First-principles data

Within DFT (LDA), monoclinic ordered BaAgBiSe$_{0.5}$S$_{2.5}$ (space group Pm, No. 6) (remark: doubtful: it includes the strain energy of another functional's geometry) is found to have an energy relative to the composition-weighted average of BaAgBiSe$_3$ and BaAgBiS$_3$ in their P21/m forms of 3.097 meV per atom.